First-principles data

Compound  Space group  Case  Functional  Remark  Result
Ge1 Pd2 Si3  Pn3̄m, #224  -  DFT (LDA)  -  density of states N(E) averaged over approximately EF ± 0.4 eV 0.323 states/eV per atom
In1 Sb2 Se4  C2/m, #12  C2/m order with 47% unlike pairs  optB88-vdW  -  density of states N(E) averaged over approximately EF ± 0.4 eV 0.315 states/eV per atom
Cr1 Ga1 Ir1 Ru1  R3m, #160  +1% uniaxial strain along [1-100]  DFT-r2SCAN  doubtful: the average over energy may be far from the value at the Fermi level itself, and can even change the other way  density of states N(E) averaged over approximately EF ± 0.4 eV 0.278 states/eV per atom
Mo4 S6 Se4 Ta1  P3m1, #156  -  rev-vdW-DF2  -  density of states N(E) averaged over approximately EF ± 0.4 eV 0.488 states/eV per atom
ZrPt2Sn  P42/mmc  -  r²SCAN+SOC  -  density of states N(E) averaged over approximately EF ± 0.4 eV 0.547 states/eV per atom
Ga1 O12 V3 Y4  P1̄, #2  -  DFT-r2SCAN  -  density of states N(E) averaged over approximately EF ± 0.4 eV 0.328 states/eV per atom; spin polarisation near the Fermi level 100 %; largest on-site spin moment 1.881 μB
Sb1 Se4 Te1  C2/c, #15  -0.75% biaxial strain in the (001) plane  r²SCAN+D3(BJ)  -  density of states N(E) averaged over approximately EF ± 0.4 eV 0.344 states/eV per atom; strain energy 0.812 meV/atom; average of the two in-plane principal stresses (tension taken as positive) -0.689 GPa
Ga1 Pd6 Zr1  Amm2, #38  +1.5% biaxial strain in the (001) plane  DFT-PBEsol  -  density of states N(E) averaged over approximately EF ± 0.4 eV 0.498 states/eV per atom; strain energy 6.343 meV/atom; average of the two in-plane principal stresses (tension taken as positive) 4.433 GPa